DFT results

Formula, Symmetry, Case, Theory, Remark, Formation energy from the elements [eV per atom], experiment
FeSi-type ruthenium monosilicide, P213, -, WC, -, -0.68, RuSi (phase not stated): formation enthalpy -67 kJ/mol (298 K)
potassium tetrafluoroargentate(II) (K2AgF4), I4/mmm, -, PBEsol, -, -2.06, -
ordered Sn0.5Si0.5S0.5Se1.5, P3m1, -, rev-vdW-DF2, doubtful: it includes the strain energy of another functional's geometry, -0.33, -
Re2CsO6, Fd-3m, -, WC, doubtful: it includes the strain energy of another functional's geometry, -1.74, -
AlAuFeMn, F-43m, -, MACE-MPA-0 (machine-learned potential), -, -0.11, -
Zn2AuV, P4/mmm, -, PET-OMat-S (machine-learned potential), -, -0.07, -
La2CH2, I-4m2, -, SevenNet-l3i5+D3(BJ) (machine-learned potential), -, -0.14, -
MoSeTe, R3m, -, LDA, doubtful: it includes the strain energy of another functional's geometry, -0.46, -
manganese monogermanide (MnGe), P213, -, SCAN, doubtful: it includes the strain energy of another functional's geometry, -0.10, -
AlAgSb4O12, P2/m, -, PBEsol, doubtful: it includes the strain energy of another functional's geometry, -1.25, -
PtHfS2Se2, Pm, -, LDA, -, -0.93, -
PdSn, Pnma, -, PET-OMat-S (machine-learned potential), -, -0.52, -
Cr3Zr6Hf4Ge, P63/mmc, -, PBE, -, -0.03, -
Tl8V4Y, I4/mmm, -, PBE, -, 0.34, -
MoZrSe2Te2, Cm, -, PBEsol, doubtful: it includes the strain energy of another functional's geometry, -0.68, -
TaReS4, P-6m2, -, LDA, -, -0.96, -
ordered Sn0.5Ge0.5Se2, P21/c, -, PBEsol, -, -0.15, -
MoVTaO8, P1, P1 order with 80% unlike pairs, r²SCAN+rVV10, -, -2.51, -
Bi2Sn3, P-3m1, -, PBEsol, -, 0.08, -
Ni3Pt3Fe2, P-4m2, -, PET-OMat-S (machine-learned potential), -, -0.19, -
InGa2N3, P3m1, -, PBEsol, -, -0.35, -
PbCd3S4, Amm2, -, PBEsol, -, -0.50, -
MoCrN2, P3m1, -, PBE, doubtful, -0.44, -
YBiTeSe, R3m, -, SevenNet-l3i5 (machine-learned potential), -, -0.80, -
lithium thioantimonate (Li3SbS4), I-43m, -, PET-MAD-S 1.6 (machine-learned potential), -, -0.87, -
Sn5S3Se7, Cm, -, r²SCAN+D3(BJ), doubtful: it includes the strain energy of another functional's geometry, -0.49, -
Ag3Au3GaSb, R3m, -, PBE, -, 0.02, -
ordered Mg0.5Cd0.5SnO2, Amm2, -, PBE, -, -1.40, -
ordered Ga0.5Al0.5Sb, R3m, -, r²SCAN+rVV10, doubtful: it includes the strain energy of another functional's geometry, -0.21, -
Ni2CoMn, Pmmm, -, PBE, doubtful: it includes the strain energy of another functional's geometry, 0.01, -
Cu19Ag2Ni7, P4/mmm, -, PBE, -, 0.05, -
niobium nitride (NbN), P63mc, -, PBEsol, -, -0.91, NbN (hexagonal): formation enthalpy -56.8 kcal/mol